When a neutral indium-on-arsenic antisite defect in ZB indium monoarsenide (32-atom simulation cell, In-rich chemical potentials) is calculated with r2SCAN+D4 (remark: doubtful), the formation energy is 1.56 eV.

We ran optB88-vdW on a neutral arsenic-on-gallium antisite defect in CuAu-ordered GaAlAs2 (64-atom supercell, elemental reference states) (remark: doubtful: it includes the strain energy of another functional's geometry) and found that its formation energy is 2.25 eV.

When a neutral gallium vacancy in Al2 As2 Ga1 Sb1 (space group P3m1, No. 156) (24-atom supercell, elemental reference states) is calculated with PBEsol (remark: doubtful), the formation energy is 2.68 eV.

We ran r2SCAN on a neutral nitrogen vacancy (site 1 of 6) in Ga5 In1 N6 (space group P3m1, No. 156) (36-atom supercell, elemental reference states) and found that its formation energy is 3.53 eV.

We ran AM05 on a neutral fluorine interstitial defect in hexagonal diamond (carbon) (72-atom supercell, elemental reference states) (remark: doubtful: it includes the strain energy of another functional's geometry) and found that its formation energy is 11.61 eV.

We ran PET-OMat-S (machine-learned potential) on a neutral cobalt vacancy in full-Heusler MnCo2Si (32-atom supercell, elemental reference states) and found that its formation energy is 1.11 eV.

When a neutral cadmium vacancy (site 1 of 2) in Cd1 Se2 Zn1 (space group P3m1, No. 156) (32-atom supercell, elemental reference states) is calculated with PBEsol (remark: doubtful), the formation energy is 2.76 eV.

We ran PET-OMat-S (machine-learned potential) on a neutral tin-on-zinc antisite defect in Mg1 O6 Sn2 Zn1 (space group R3, No. 146) (40-atom supercell, elemental reference states) and found that its formation energy is 1.65 eV.

When a neutral Ni vacancy in pyrite-type NiS2 (space group Pa-3) (24-atom cell, Ni-rich) is calculated with PBE (remark: doubtful: it includes the strain energy of another functional's geometry), the formation energy is 0.88 eV.

When a neutral copper self-interstitial in Al2 Cu1 (space group P-3m1, No. 164) (27-atom simulation cell, Cu-rich chemical potentials) is calculated with PBE, the formation energy is 1.46 eV.

We ran PET-OMat-S (machine-learned potential) on a neutral silicon-on-carbon antisite defect (site 5 of 5) in C5 Ge1 Si6 (space group Cm, No. 8) (24-atom supercell, elemental reference states) and found that its formation energy is 3.00 eV.

When a neutral nitrogen vacancy in Al2 C1 Hf4 N1 (space group P-3m1, No. 164) (32-atom supercell, elemental reference states) is calculated with LDA (remark: doubtful: it includes the strain energy of another functional's geometry), the formation energy is 5.86 eV.

We ran MS2 on a neutral hydrogen interstitial defect in C11b FeAl2 (27-atom supercell, elemental reference states) (remark: doubtful: it includes the strain energy of another functional's geometry) and found that its formation energy is 0.94 eV.

We ran AM05 on a neutral sulfur self-interstitial in S3 Sb1 Tl3 (space group R3m, No. 160) (28-atom supercell, elemental reference states) (remark: doubtful: it includes the strain energy of another functional's geometry) and found that its formation energy is 0.49 eV.

We ran PET-MAD-S 1.6 (machine-learned potential) on a neutral germanium-on-tin antisite defect in C4 Ge1 Si2 Sn1 (space group Pm, No. 6) (32-atom supercell, elemental reference states) and found that its formation energy is -1.49 eV.

When a neutral germanium-on-cobalt antisite defect (next to 6 Co, 1 Ge and 6 Si) in Co4 Ge1 Si3 (space group R3, No. 146) (32-atom supercell, elemental reference states) is calculated with MACE-MPA-0 (machine-learned potential), the formation energy is 3.66 eV.

When a neutral gallium vacancy in C2 Ga1 Nb1 (space group P63mc, No. 186) (32-atom supercell, elemental reference states) is calculated with PBE (remark: doubtful), the formation energy is 4.56 eV.

We ran PBEsol on a neutral titanium-on-aluminum antisite defect (next to 8 Al, 3 Nb and 1 Ti) in Al6 Nb1 Ti1 (space group C2/m, No. 12) (24-atom supercell, elemental reference states) and found that its formation energy is 0.90 eV.

We ran PBEsol on a neutral Si vacancy (site 1 of 4) in ZrTiSi4 (space group Amm2) (30-atom cell, from the pure elements) and found that its formation energy is 1.46 eV.

When a neutral aluminum vacancy in Al1 Na3 P2 (space group C2/c, No. 15) (24-atom supercell, elemental reference states) is calculated with LAK (remark: doubtful: it includes the strain energy of another functional's geometry), the formation energy is 4.57 eV.

When a neutral silicon vacancy (next to 1 Co and 3 Ni) in Co2 Ni1 Si3 V3 (space group P3m1, No. 156) (36-atom supercell, elemental reference states) is calculated with PBE, the formation energy is 4.00 eV.

When a neutral oxygen vacancy (site 2 of 4) in Fe1 Mn1 O7 V2 (space group C2, No. 5) (33-atom supercell, elemental reference states) is calculated with PBE, the formation energy is 4.25 eV.

When a neutral Cu vacancy in CuS2 (space group Pa-3) (24-atom cell, S-rich) is calculated with LDA (remark: doubtful: it includes the strain energy of another functional's geometry), the formation energy is 0.20 eV.

We ran MACE-MPA-0 (machine-learned potential) on a neutral carbon vacancy (3-fold site) in C2 Si1 W1 (space group P63mc, No. 186) (32-atom supercell, elemental reference states) and found that its formation energy is 1.28 eV.